Task: estimate the mBJ result for a substitutional titanium impurity at the tantalum site (Ti_Ta) in Li2TaBiO6 [R3, #146] (1/4 substitution).
Answer: calculated largest spacing between adjacent energy levels near the Fermi level 1.708 eV and calculated gap between the highest occupied and lowest unoccupied levels 0.000 eV